First-principles data

GFN1-xTB (tight binding) run on FeSi-type cobalt monosilicide finished: V/N = 11.5 Å³/atom
MACE-MPA-0 (machine-learned potential) run on monoclinic Ba₂SrMgS₄ (space group P2/m) finished: frequency of the lowest Γ-point optical mode (negative values denote imaginary frequencies) = -59.61 1/cm